First-principles data

PBEsol run on ScAgNiGa (P6_3mc, no. 186) finished: enthalpy of formation = -0.44 eV/atom
r2SCAN run on Y3CoTe (P2_1/m, no. 11) finished: enthalpy of formation = -0.68 eV/atom
rMS-RPBEl run on Zr2Ag2In3Sn (Fmmm, no. 69) (remark: doubtful: it includes the strain energy of another functional's geometry) finished: enthalpy of formation = -0.34 eV/atom
PBEsol run on IrCo4NiGa2 (R-3m, no. 166) finished: enthalpy of formation = -0.07 eV/atom
rVV10 run on AlBNAs (P3m1, no. 156) finished: enthalpy of formation = -0.15 eV/atom
MACE-MPA-0 (machine-learned potential) run on La2Al4Si4ON (P4/mmm, no. 123) (remark: doubtful: it relaxed to a cell whose proportions differ from the given one's by over 8%) finished: enthalpy of formation = -0.67 eV/atom
PBEsol run on Ba2Ag4Sn3Bi (P-4m2, no. 115) finished: enthalpy of formation = -0.42 eV/atom
r²SCAN+D4 run on C14H10In2Cl4O4 (P-1, no. 2) finished: enthalpy of formation = -0.52 eV/atom
PBEsol run on Pb5Se4Te (P-6m2) finished: enthalpy of formation = -0.36 eV/atom
HSE06 run on RuCu11 (C2/m, no. 12) finished: enthalpy of formation = 0.10 eV/atom
r²SCAN+D3(BJ) run on VZr2S3Se3 (R3, no. 146) finished: enthalpy of formation = -1.41 eV/atom
r2SCAN run on CaSc2Ni (P4/mmm, no. 123) finished: enthalpy of formation = -0.12 eV/atom
PBEsol run on Ca2Au2Cu3 (C2/m, no. 12) finished: enthalpy of formation = -0.35 eV/atom
HSE06 run on YSc2InAs (P4/mmm, no. 123) (remark: doubtful: it includes the strain energy of another functional's geometry) finished: enthalpy of formation = -0.70 eV/atom
revTPSS run on AuCu3 (Pmm2, no. 25) (remark: doubtful: it includes the strain energy of another functional's geometry) finished: enthalpy of formation = 0.02 eV/atom; vs experiment: AuCu3 (phase not stated): formation enthalpy = -6.84 kcal/mol, or -0.0742 eV/atom (298.15 K)
LAK run on Pb3SnO (Pm-3m, no. 221) finished: enthalpy of formation = -0.34 eV/atom